Simulation summary

alumina, recoiling O atom, corundum structure, bonded to 4 Al, 190-atom cell at 0 K, kicked about 3° off [0001], 49° from pointing at a bonded neighbour, on a line that passes 0.3 Å from the O atom 4.3 Å ahead, one trajectory after a recoil of 35.7 eV | HSE06 on r2SCAN geometries (remark: not checked against measurements) | stored energy of the relaxed damage 11.24 eV
silicon carbide (P63mc, no. 186), recoiling C atom, 4H polytype, on one of the polytype's inequivalent sites, bonded to 4 Si, 192-atom cell at 0 K, kicked along [-0.03 -0.97 1 0.8], 57° from pointing at a bonded neighbour, on a line that passes 1.6 Å from the Si atom 4.1 Å ahead, one trajectory after a recoil of 22.6 eV | RPBE on r2SCAN geometries (remark: not checked against measurements) | stored energy of the relaxed damage 10.94 eV
silicon nitride, recoiling N atom, β-Si3N4 structure, off the threefold axes, bonded to 3 Si, 182-atom cell at 0 K, kicked about 3° off [-1010], 55° from pointing at a bonded neighbour, on a line that passes 0.5 Å from the N atom 4.1 Å ahead, one trajectory after a recoil of 17.2 eV | RPBE on r2SCAN geometries (remark: not checked against measurements) | stored energy of the relaxed damage 9.62 eV